Simulation summary

With HSE06, we obtain for MnCuGa (space group P-62m) (remark: doubtful: it includes the strain energy of another functional's geometry) a formation energy of -0.13 eV per atom.

Calculations on monoclinic Ga2B3P5 (space group Cm, No. 8) with PET-OMat-S (machine-learned potential) yield a formation energy of -0.25 eV per atom.

With PBEsol, we obtain for orthorhombic Ni5Ag3 (space group Cmmm, No. 65) a formation energy of 0.26 eV per atom.

With HSE06, we obtain for tetragonal Pb3SeTe2 (space group P4/nmm, No. 129) a formation energy of -0.50 eV per atom.

With rVV10, we obtain for a freestanding sheet of rhombohedral TaSe2 (space group R-3m, No. 166) (1 layer) a formation energy of -0.61 eV per atom.

With HSE06, we obtain for Au3Ag4Sn2 (space group C2/m) (remark: doubtful: it includes the strain energy of another functional's geometry) a formation energy of -0.05 eV per atom.

With SCAN+rVV10, we obtain for monoclinic Cs2BaCd2Te4 (space group C2/m, No. 12) (remark: doubtful: it includes the strain energy of another functional's geometry) a formation energy of -1.13 eV per atom.

With r²SCAN, we obtain for monoclinic Zr4Ta2NbVGe4 (space group C2/m, No. 12) a formation energy of -0.74 eV per atom.

With LDA, we obtain for monoclinic Hg2Mg3Se3Te2 (space group Cm, No. 8) (remark: doubtful: it includes the strain energy of another functional's geometry) a formation energy of -0.69 eV per atom.

With r²SCAN, we obtain for Zr6CN4O (space group C2) a formation energy of -1.97 eV per atom.

With r²SCAN+SOC, we obtain for rhombohedral Ba2PI (space group R-3m, No. 166) (remark: doubtful: it includes the strain energy of another functional's geometry) a formation energy of -1.77 eV per atom.

Calculations on tetragonal Pt3Zn2 (space group P4/mmm, No. 123) with MACE-MPA-0 (machine-learned potential) yield a formation energy of -0.46 eV per atom.